Calculations on ZrNCl (P213) with G0W0@r2SCAN yield a calculated difference between the direct and fundamental G0W0 band gaps without excitonic effects of 0.45 eV. With G0W0@r2SCAN, we obtain for LiLa2TaO6 (R-3) a calculated difference between the direct and fundamental G0W0 band gaps without excitonic effects of 0.00 eV. Calculations on YH2Br (P21/m) with G0W0@r2SCAN yield a calculated difference between the direct and fundamental G0W0 band gaps without excitonic effects of 0.11 eV. With G0W0@r2SCAN, we obtain for CsKS (No. 129) a calculated difference between the direct and fundamental G0W0 band gaps without excitonic effects of 0.00 eV. Calculations on lithium orthotantalate (No. 31) with G0W0@r2SCAN yield a calculated difference between the direct and fundamental G0W0 band gaps without excitonic effects of 0.23 eV. With G0W0@r2SCAN, we obtain for SrBe(CN2)2 (I-42d) a calculated difference between the direct and fundamental G0W0 band gaps without excitonic effects of 0.13 eV. With G0W0@r2SCAN, we obtain for Ba2HfO6Sn (No. 139) a calculated difference between the direct and fundamental G0W0 band gaps without excitonic effects of 0.06 eV. With G0W0@r2SCAN, we obtain for AlCs2S4Sc (No. 15) a calculated difference between the direct and fundamental G0W0 band gaps without excitonic effects of 0.00 eV.